Q: What does HISS give for O-vacancy defect near the interface of an amorphous Al2O3 film on amorphous InGa3Zn2O8 (site in the amorphous InGa3Zn2O8 film, 1.1 Å off interface 1, bonds to 2 gallium and 1 indium) (remark: one site in one model; shallow levels aren't counted; a lower structure may be missing)?
A: The stable charge across the gap of amorphous InGa3Zn2O8 is 2 e.

Task: estimate the r2SCAN result for substitutional W on an Ga site with added H near the amorphous HfO2/amorphous InGa3Zn2O8 interface (4.0 Å into the a-InGa3Zn2O8 from interface 1) (remark: one site in one model; shallow levels aren't counted; includes a wider rearrangement of the stack).
Answer: stable charge across the gap of amorphous InGa3Zn2O8 4 e